Calculated properties

GGA-PBEsol predicts that AlCuPtY3Mg3 (space group P3, no. 143) has a density of states within about 0.4 eV of the Fermi level of 0.705 states/eV per atom. r²SCAN gives FeTiTa (space group Imma, no. 74) a density of states within about 0.4 eV of the Fermi level of 0.730 states/eV per atom, a spin polarisation near the Fermi level of 33.82 %, a shear modulus (Hill average) of 79.63 GPa, a Young's modulus (Hill average) of 206.2 GPa, a largest spin moment on one atom of 1.917 μB and a Poisson's ratio (Hill average) of 0.295. r²SCAN gives Mo substituting for Ti (11-fold site) in Ti2As (space group P31m) (1 in 18) a density of states within about 0.4 eV of the Fermi level of 0.791 states/eV per atom. r²SCAN gives As substituting for P in BaV2P2 (space group I4/mmm) (1 in 10) a density of states within about 0.4 eV of the Fermi level of 0.645 states/eV per atom. WC gives a Hg_Ga center (5-fold site) in Al4Ga3ZnLa2 (space group P-4m2, no. 115) (1 in every 12 substituted) a density of states within about 0.4 eV of the Fermi level of 0.398 states/eV per atom. HSE predicts that Fe substituting for Cr in C15 NbCr2 (space group Fd-3m) (1 in 16) has a density of states within about 0.4 eV of the Fermi level of 0.663 states/eV per atom. MS-B86bl gives In substituting for Au in CrPd9Au2 (space group P4/mmm) (1 in 4) (remark: not the ground state; doubtful) a density of states within about 0.4 eV of the Fermi level of 1.100 states/eV per atom and a net spin moment of the cell of 6.377 μB. r2SCAN+SOC gives a neutral Ga-on-Pd antisite in Y2Pt3PdGa2 (space group P3m1) (32-atom cell) a density of states within about 0.4 eV of the Fermi level of 0.445 states/eV per atom. HSE12s gives a Ga_Nb center in NbS (space group P3m1, no. 156) (1 in every 18 substituted) a density of states within about 0.4 eV of the Fermi level of 0.512 states/eV per atom. HSE gives a neutral Zr vacancy (site 3 of 3) in Zr8CO3 (space group C2/m) (36-atom cell) a density of states within about 0.4 eV of the Fermi level of 0.433 states/eV per atom. r²SCAN gives a neutral V_Pd center (site 2 of 3) in Pd2O3 (space group Cmmm, no. 65) (30-site supercell) a density of states within about 0.4 eV of the Fermi level of 0.452 states/eV per atom. HSE predicts that Fe2Cu2Sr3As4 (space group P-3m1, no. 164) has a density of states within about 0.4 eV of the Fermi level of 0.155 states/eV per atom, a spin polarisation near the Fermi level of -40.83 % and a largest spin moment on one atom of 3.534 μB. GGA-PBEsol gives Nb9SeS8 (space group R3m) (far pair) a density of states within about 0.4 eV of the Fermi level of 0.589 states/eV per atom and an interaction energy of the pair (negative for attraction) of -0.051 eV. HSE predicts that a Re_Zr center in rock salt ZrN (1 in every 16 substituted) has a density of states within about 0.4 eV of the Fermi level of 0.283 states/eV per atom. HSE gives Ca substituting for Ba (17-fold site) in Ba3Ag8Ga3 (space group P-1) (1 in 6) a density of states within about 0.4 eV of the Fermi level of 0.405 states/eV per atom. HSE12s predicts that Ga2ZnY3 (space group P-3m1, no. 164) has a density of states within about 0.4 eV of the Fermi level of 0.448 states/eV per atom. r²SCAN gives Sn2In4Au3 (space group P-3m1, no. 164) a density of states within about 0.4 eV of the Fermi level of 0.334 states/eV per atom. GGA-PBEsol predicts that Si substituting for In in HfFeRhIn (space group F-43m) (1 in 8) has a density of states within about 0.4 eV of the Fermi level of 0.539 states/eV per atom. r²SCAN predicts that a neutral Y_Mg center (4-fold site) in Cu2YMg4 (space group R-3m, no. 166) (28-site supercell) has a density of states within about 0.4 eV of the Fermi level of 0.458 states/eV per atom. TM predicts that a Ta_Sc center in Heusler SnPd2Sc (1 in every 8 substituted) has a density of states within about 0.4 eV of the Fermi level of 0.452 states/eV per atom. EV93 gives Zn4PdCa2Si3 (space group P-4m2, no. 115) a density of states within about 0.4 eV of the Fermi level of 0.306 states/eV per atom. r2SCAN+rVV10 gives a neutral V_Fe center in RhFeBaAs2 (space group I-4m2, no. 119) (25-site supercell) a density of states within about 0.4 eV of the Fermi level of 0.544 states/eV per atom. GGA-PBEsol gives Zr2O (space group P-3m1, no. 164) a density of states within about 0.4 eV of the Fermi level of 0.394 states/eV per atom. HISS predicts that a neutral Cu-on-Mo antisite (next to 12 Al) in WMo3Cu2Al10 (space group Cmmm) (32-atom cell) has a density of states within about 0.4 eV of the Fermi level of 0.146 states/eV per atom. r²SCAN predicts that a neutral Ba interstitial in Ba2SrCa (space group P4mm) (32-atom cell) has a density of states within about 0.4 eV of the Fermi level of 1.323 states/eV per atom. HSE gives a Zn_Ag center in Ag3Pt (space group Pm-3m, no. 221) (1 in every 24 substituted) a density of states within about 0.4 eV of the Fermi level of 0.206 states/eV per atom. HSE predicts that a neutral V_Y center in In2Y6O (space group Fm-3m, no. 225) (36-site supercell) has a density of states within about 0.4 eV of the Fermi level of 0.758 states/eV per atom. N12 gives a neutral V_Ge center (4-fold site) in Ir4NbLa2Ge3 (space group P-4m2, no. 115) (30-site supercell) a density of states within about 0.4 eV of the Fermi level of 0.672 states/eV per atom. LDA gives Cu7Ir (space group Fm-3m, no. 225) a density of states within about 0.4 eV of the Fermi level of 0.496 states/eV per atom. BLYP gives ordered SnSi2.5Ge0.5C (space group Cm, no. 8) a density of states within about 0.4 eV of the Fermi level of 0.251 states/eV per atom. r²SCAN gives an Al_Co center in AgCo4Hf (space group F-43m, no. 216) (1 in every 16 substituted) a density of states within about 0.4 eV of the Fermi level of 0.833 states/eV per atom, a spin polarisation near the Fermi level of -49.29 %, a net spin moment of the cell of 21.87 μB and a largest spin moment on one atom of 1.796 μB. LDA gives a C_O center (site 3 of 4) in Al3La4O10 (space group I4/mmm, no. 139) (5% C doping) a density of states within about 0.4 eV of the Fermi level of 0.037 states/eV per atom.